Simulation summary

Within r2SCAN+rVV10 + harmonic transition-state theory, a regular Al–Sn bond near the a-Al2O3/SnO(001) interface (0.7 Å into the SnO from interface 1, total charge +1, reaction: Al-H-Sn → Al-Sn + H on a nearby anion) (remark: one path at one site in one model; only H's modes are counted; no tunnelling; not checked against measurements) is found to have a kinetic isotope effect on the forward rate, hydrogen over deuterium (at 125 °C) of 2.2, a kinetic isotope effect on the forward rate, hydrogen over deuterium (at 400 °C) of 1.7, a kinetic isotope effect on the reverse rate, hydrogen over deuterium (at 125 °C) of 4.6 and a kinetic isotope effect on the reverse rate, hydrogen over deuterium (at 400 °C) of 2.6.

a Si dangling bond (backed by two C and one O) near the interface of SiO2 on 3C-SiC(001) (0.8 Å into the 3C-SiC from interface 2, total charge 0, reaction: Si• + H2 → Si-H + H) was studied in r2SCAN + harmonic transition-state theory (remark: one path at one site in one model; only H's modes are counted; no tunnelling; the same calculation in HSE06 missed its lab check), where its kinetic isotope effect on the forward rate, hydrogen over deuterium (at 125 °C) equals 3.5, its kinetic isotope effect on the forward rate, hydrogen over deuterium (at 400 °C) equals 2.5, its kinetic isotope effect on the reverse rate, hydrogen over deuterium (at 125 °C) equals 1.7 and its kinetic isotope effect on the reverse rate, hydrogen over deuterium (at 400 °C) equals 1.5.

O-vacancy defect near the interface of an amorphous HfO2 film on amorphous SiO2 (model #2) (0.6 Å into the amorphous SiO2 from interface 1, total charge 0, reaction: the O vacancy + H2 → 2 H on its cations) was studied in r2SCAN + harmonic transition-state theory (remark: one path at one site in one model; the bonds that change differ from those named; only H's modes are counted; no tunnelling; not checked against measurements), where its kinetic isotope effect on the forward rate, hydrogen over deuterium (at 125 °C) equals 1.4, its kinetic isotope effect on the forward rate, hydrogen over deuterium (at 400 °C) equals 1.5, its kinetic isotope effect on the reverse rate, hydrogen over deuterium (at 125 °C) equals 1.9 and its kinetic isotope effect on the reverse rate, hydrogen over deuterium (at 400 °C) equals 1.5.

Within r2SCAN + harmonic transition-state theory, a Ge dangling-bond centre with two Ge and one Si neighbours near the interface of SiO2 and relaxed Si0.25Ge0.75(001) (0.5 Å into the Si0.25Ge0.75 from interface 2, total charge 0, reaction: Ge-H → H in one of that atom's back bonds) (remark: one path at one site in one model; only H's modes are counted; no tunnelling; the same calculation in HSE06 missed its lab check) is found to have a kinetic isotope effect on the forward rate, hydrogen over deuterium (at 125 °C) of 1.8 and a kinetic isotope effect on the forward rate, hydrogen over deuterium (at 400 °C) of 1.6.

an O vacancy near the SiO2/Si(001) interface (model 3) (5.7 Å into the amorphous SiO2 from interface 1, total charge 0, reaction: Si-Si + NH3 → Si-NH2 + H-Si) was studied in r2SCAN + harmonic transition-state theory (remark: one path at one site in one model; an end point may not be fully relaxed; may include a change elsewhere in the stack; more than one step, with one saddle converged; the path dips below its start; only H's modes are counted, with one too many at the saddle; no tunnelling; not checked against measurements), where its kinetic isotope effect on the forward rate, hydrogen over deuterium (at 125 °C) equals 1.2 and its kinetic isotope effect on the forward rate, hydrogen over deuterium (at 400 °C) equals 1.1.

Within r2SCAN + harmonic transition-state theory, the oxygen vacancy near the interface between Al2O3 and In-terminated InP(001) (2.5 Å into the amorphous Al2O3 from interface 1, the upper cation-terminated (001) face of InP against Al2O3, total charge +1, reaction: H in the O vacancy → the vacancy + H on a nearby anion) (remark: one path at one site in one model; only H's modes are counted; no tunnelling; not checked against measurements) is found to have a kinetic isotope effect on the forward rate, hydrogen over deuterium (at 125 °C) of 2.3, a kinetic isotope effect on the forward rate, hydrogen over deuterium (at 400 °C) of 1.8, a kinetic isotope effect on the reverse rate, hydrogen over deuterium (at 125 °C) of 3.8 and a kinetic isotope effect on the reverse rate, hydrogen over deuterium (at 400 °C) of 2.3.

Within r2SCAN + harmonic transition-state theory, a Si dangling bond (backed by two Si and one Ge, a model of the Pb1 centre) near the interface of SiO2 on strained Si0.5Ge0.5(001), lattice-matched in-plane to Si (1.0 Å into the Si0.5Ge0.5 from interface 1, total charge 0, reaction: Si• + NH3 → Si-NH2 + H) (remark: one path at one site in one model; the bonds that change differ from those named; the released atom ends up bonded, not free; only H's modes are counted; no tunnelling; not checked against measurements) is found to have a kinetic isotope effect on the forward rate, hydrogen over deuterium (at 125 °C) of 5.2 and a kinetic isotope effect on the forward rate, hydrogen over deuterium (at 400 °C) of 2.7.